compound & symmetry & case & method & energy difference ΔE with respect to the unstrained lattice [meV per atom] & uniaxial stress (tension positive) [GPa] \\
\hline
ordered Ga₀.₇₅Al₀.₂₅As & P3m1, #156 & [0001] axis strained uniaxially by -0.75% & GGA-PBEsol & 0.572 & -1.051 \\